Simulation summary

| Crystal | Symmetry | Case | Theory | Remark | Result |
|---|---|---|---|---|---|
| an O vacancy near the interface of amorphous HfO2 on amorphous SiO2 | - | 2.0 Å into the amorphous HfO2 from interface 1, total charge 0, reaction: among the atoms of the O vacancy + H2, a step that breaks Hf-H, Hf-O, Hf-H, Hf-O, Hf-O and Hf-H and forms Hf-O, Hf-H, Hf-O, Hf-O, Hf-O, Hf-O, Hf-H, Hf-H and O-Si | r2SCAN | one path at one site in one model; a more direct path may be much lower; may include a change elsewhere in the stack; the start was held apart, and is no minimum; a doubtful saddle; no saddle lies above both ends; the start differs between HSE06 and r2SCAN; only H's modes are counted; not checked against measurements | ΔE_ZPE‡ (forward, H) 0.000 eV; zero-point energy contribution to the forward reaction barrier for deuterium 0.000 eV; zero-point vibrational energy correction to the reverse activation barrier, ordinary hydrogen (¹H) -0.079 eV; zero-point energy correction to the reverse barrier for deuterium -0.056 eV; reaction ZPE change, products minus reactants, with ¹H 0.079 eV; ZPE correction to the reaction energy (D) 0.056 eV |
| gaseous MoCp(allyl)(CO)⁺ | - | doublet, cation of: (allyl)(carbonyl)(cyclopentadienyl)molybdenum | ωB97X-D3(BJ) | - | zero-point vibrational energy (ZPVE) 4.509 eV |
| Ca4Pd4Si3 | C2/c | r2SCAN structure, axes b < c < a | r2SCAN + Boltzmann transport with a constant mean free path | not checked against measurements | Δρ⊥/ρ0 (orbital, averaged over three axes, Bλ = 100 T·nm) 5.1 %; Δρ⊥/ρ0 (orbital, averaged over three axes, Bλ = 1000 T·nm) 120 %; longitudinal orbital MR (three-axis average, field × mean free path = 100 T nm) 2.9 %; longitudinal orbital MR (three-axis average, field × mean free path = 1000 T nm) 49 % |
| compacted SiO2 glass | - | one HF molecule, most favorable site in one cell, center to nearest glass atom 2.58 Å before insertion, shortest contact after insertion 1.66 Å for H–O | r2SCAN+rVV10 | not checked against measurements; the glass is a bond-switching model | ΔE_sol (free gas → dissolved state, negative if exothermic) -0.53 eV; change in zero-point energy on dissolution 0.08 eV |
| amorphous HfO2 with 6.7×10¹⁴ OH/cm² | - | reaction O-H* + Hf(NEtMe)4 → O-Hf(NEtMe)3* + HNEtMe (Hf(NEtMe)4 = tetrakis(ethylmethylamido)hafnium) at a full inhibitor layer of aniline (bound by aniline + OH* → C6H6N* + H2O; 4.2 per nm²), less one molecule per cell,, 1.19 nm² surface unit cell, gas-phase pressure of 10 Pa | transition-state theory on rev-vdW-DF2//r2SCAN+rVV10 | not checked against measurements; a surface atom is drawn up, over an unknown barrier; an unconfirmed saddle; crowded by its periodic images; one patch of a glass that a learned potential made; with estimated vibrations | common logarithm of the forward reaction rate coefficient (per second, from the adsorbed state) at 250 °C 2.6 |
| Si3N4/Al0.25Ga0.75N (polar faces) | - | N atom (bonded to 1 Si at 1.94 Å and 3 Ga at 1.97 to 2.13 Å; 1.9 Å from the defect's centre; 0.6 Å into the Al0.25Ga0.75N from the interface at the N face (000-1) of Al0.25Ga0.75N) at a Si dangling bond (backed by three N) (charge +1; 0.6 Å into the amorphous Si3N4 from the interface at the N face (000-1) of Al0.25Ga0.75N) in a stack | HSE06 | one small model of the interface | net charge on N from ground-state IAO population analysis -0.89 e |
| HF adsorbed on fluorinated rutile SnO2(110) with 4.7 terminal and 4.7 bridging F per nm² | - | intact molecule, surface coverage 0.78 nm^-2 | r2SCAN+rVV10 | - | shortest H···F hydrogen-bond distance in F-H···F, adsorbate as donor 1.75 Å; largest change in d(F–H) from the free to the adsorbed molecule 0.017 Å |
| m-Hf0.5Zr0.5O2 (space group P21/c) with substitutional La at 3.12% and Gd at 3.12% of cation sites plus charge-compensating vacancies at 1.56% of O sites | - | 0 GPa, Hf15Zr15LaGdO63 quasirandom supercell, single configuration | r2SCAN+rVV10 | - | mean Born dynamical charge of La 4.32 e; mean Born dynamical charge of Hf 5.17 e; mean Born dynamical charge of Zr 5.22 e; mean Born dynamical charge of Gd 4.00 e; mean Born dynamical charge of O -2.61 e |
| gas-phase reaction AlI3 + H2O → AlI2(OH) + HI | - | - | transition-state theory on r2SCAN-D4//PBE0-D3(BJ) | not checked against measurements; the saddle lies below the separated products; the reactants first form a complex; the barrier from the reactants' complex may be much higher | log10 of the reaction frequency per molecule (s⁻¹) in 100 Pa of co-reactant at 200 °C 4.8; log10 of the reaction frequency per molecule (s⁻¹) in 100 Pa of co-reactant at 300 °C 4.6; log10 of the reaction frequency per molecule (s⁻¹) in 100 Pa of co-reactant at 400 °C 4.5 |
| BaPtP | P213 | r2SCAN structure | r2SCAN+SOC + Boltzmann transport with a constant mean free path | not checked against measurements | Δρ⊥/ρ0 (orbital, averaged over three axes, Bλ = 100 T·nm) 2.1 %; Δρ⊥/ρ0 (orbital, averaged over three axes, Bλ = 1000 T·nm) 110 %; longitudinal orbital MR (three-axis average, field × mean free path = 100 T nm) 0.41 %; longitudinal orbital MR (three-axis average, field × mean free path = 1000 T nm) 6.3 % |
| TiAl | P4/mmm | antisite disorder, long-range order parameter 0.75, where 1 is ordered and 0 random | r2SCAN on PBEsol geometries | - | g(EF), electronic density of states per atom at the Fermi level 0.79 states/(eV atom); per-atom energy increase over the pristine crystal 0.069 eV per atom |
| tetragonal (P42/nmc) Hf0.5Zr0.5O2 with Y on 6.25% of the cation sites, Ga on 6.25% of the cation sites and compensating vacancies on 3.12% of the O sites | - | stress-free, one quasi-random Hf14Zr14Y2Ga2O62 cell | r2SCAN | not checked against measurements; the tetragonal cell is distorted, and is tetragonal only on average; the cell is held, and may deform if free | direction-averaged optical permittivity 4.76 |
| MoF6(ads) on C2H5-precovered Mo(110) with a C2H5 areal density of 3.6 × 10^14 cm⁻² | - | simulation cell of 1.12 nm² in the surface plane | optB88-vdW//rev-vdW-DF2 | the same calculation in rev-vdW-DF2 missed its lab check on clean surfaces; the layer rearranges into a higher form than its reference, and a lower one may exist | binding energy to the surface (negative if bound) -3.36 eV |
| bare W(110) | - | reaction RuCpEt(CO)2 → C9H9O2Ru* + H* (by C-H scission; RuCpEt(CO)2 = dicarbonyl(cyclopentadienyl)(ethyl)ruthenium), 1.13 nm² cell | RPBE//r2SCAN+rVV10 | r2SCAN+rVV10 missed its lab check on barriers | Ea from the adsorbed state 0.20 eV; energy of the transition state with respect to the separated reactants -1.14 eV |
| MnCl2(s) | R-3m | etch reaction MnCl2(s) + 2 pyridine(g) → MnCl2(py)2(g) (py = pyridine) | r2SCAN+rVV10 | - | overall ΔE per removed atom -0.07 eV |
| amorphous Ga2O3 | - | O atom (bonded to 3 Ga at 1.83 to 2.02 Å), quenched sample no. 2, free of defects | r2SCAN with semicore states | such values missed their lab check; a learned potential made the glass | ¹⁷O quadrupolar coupling constant C_Q 5.80 MHz |
| adsorbate-free Co(0001) surface | - | ordered monolayer of the alcohol C4H10O (R-OH → RO* + ½ H2, R = butyl), 4.76 × 10¹⁴ molecules/cm², 1 per cell | optB88-vdW on rev-vdW-DF2 geometries | not checked against measurements; uncertain by about 0.2 μB | change in the ferromagnetic slab's spin magnetic moment on monolayer formation -0.1 μB per molecule |
| HCl adsorbed on the clean m-ZrO2(001) surface | - | coverage 0.93 per nm², reacted: split into Cl (on Zr) and H (on O), 1 Cl-H bond opened | RPBE-D3//r2SCAN+rVV10 | not checked against measurements; the surface is metastable, as it has a lower form | ΔE_ads, reactive, from the gas phase (exothermic < 0) -2.34 eV |
| SiH3OC(CH3)(CHC(CH3)(O)) adsorbed on Si-terminated MnP-type RhSi(011) (axes b < a < c) | - | - | r2SCAN+rVV10//rev-vdW-DF2 | the same calculation in rev-vdW-DF2 missed its lab check on binding energies; a lower, chelated state may have been missed | harmonic free energy of adsorption at 10 Pa and 200 °C -0.66 eV; harmonic free energy of adsorption at 10 Pa and 300 °C -0.35 eV; harmonic free energy of adsorption at 10 Pa and 400 °C -0.05 eV |
| gas-phase dissociation GeCl2(OtBu) → GeCl2 + OtBu | - | - | PBE0-D3(BJ)//ωB97X-D3(BJ) | not checked against measurements | bond cleavage energy at 0 K 1.73 eV |
| Y–Gd co-doped polar o-phase HfO2 (Pca2_1) with Y on 3.12% and Gd on 3.12% of cation sites, compensated by vacancies on 1.56% of O sites | - | zero stress, one Hf30YGdO63 SQS supercell, best unconstrained minimum-energy path found for switching 32 f.u. | r2SCAN | not checked against measurements | barrier height for polarization switching 56.2 meV per formula unit |
| bixbyite In2O3 | Ia-3 | Mg on In's site next to a vacancy of In, charge 0, spin 1, on the In site with 6 O at a mean 2.18 Å and the In site with 6 O at a mean 2.19 Å, about C1 symmetry, nucleus: Mg with 5 O at 2.00 to 2.16 Å, part of the defect, 2.84 Å from the atom with the most spin | DD-PBE0 on HSE06 geometries | - | magnesium-25 quadrupole coupling constant eQV_zz/h 9.19 MHz; net unpaired spin inside the atomic Voronoi polyhedron 0.002 electrons |
| C_Si defect near the polar-face SiO2/4H-SiC interface | - | 0.8 Å into the 4H-SiC from interface 1, the Si face, (0001), of 4H-SiC against SiO2, at a site bonded to 3 C + 1 O | HSE06 | one site in one model; not converged with the cell's size; this method missed its lab check | thermodynamic charge-state transition energy (0/-2) measured from the valence band top of 4H-SiC 2.99 eV; ε(0/-2) relative to the conduction band minimum of 4H-SiC, measured downward 0.15 eV; thermodynamic charge-state transition energy (0/-2) measured from the valence band top of amorphous SiO2 5.16 eV; EC − Et (0/-2, a-SiO2) 2.31 eV |
| t-ZrO2:Mg (P42/nmc) with 3.12% Mg on the cation sublattice and 1.56% charge-compensating V_O on the O sublattice | - | 0 GPa, Zr31MgO63 quasirandom supercell, single configuration | PBEsol | the same calculation in r2SCAN+rVV10 missed its lab check | mean static k value at fixed strain 50.7; smallest principal value of εr^S (static) 20.6; intermediate principal component of the static permittivity tensor (clamped) 63.9; maximum principal static dielectric constant, strain-clamped 67.5 |